First-principles data

We ran hybrid DFT (HSE06) on Pu3CrNa3S8 (R-3m, no. 166) and found that its calculated bandgap energy is 0.52 eV.
When ZnY4Ge3 (Pmm2, no. 25) is calculated with DFT (r2SCAN), the D(EF) is 0.48 per eV per atom and the unenhanced Sommerfeld coefficient γ is 9.04 mJ/(mol K²).